Simulation summary

CW (P-6m2), Cd-for-C substitution (CdC), rich limits set by the pure elements or spontaneous vacancies, ignoring other compounds by RPBE on r²SCAN geometries (remark: not checked against measurements) -> solution energy of Cd under W-rich conditions, relative to bulk Cd 10.66 eV, solution energy of Cd under C-rich conditions, relative to bulk Cd 11.07 eV
Rh atom dissolved interstitially in amorphous Na2Si2O5, charge +3, Fermi level at mid-gap, mean over cells' lowest sites by r²SCAN+rVV10 on r²SCAN geometries (remark: not checked against measurements; a learned potential made the glass) -> formation energy in the Rh-rich limit (bulk Rh reference) 4.76 eV, dissolution energy with respect to a free Rh atom -1.02 eV